Calculated properties

formula  system  functional  mean bond distance of the stretching bonds [Å]
hydroxylated α-cristobalite SiO2(101) (single silanols, 4.9 OH/nm²)  band of the Si-O stretch of OH bonded to Si (mixed with the bend of OH bonded to Si; motion of the slab's own bonds; 5 modes per cell) at the reacting site before the step O-H* + Si(nPr)Cl3 → O-Si(nPr)Cl2* + HCl, 1.6 nm² supercell  rev-vdW-DF2  1.644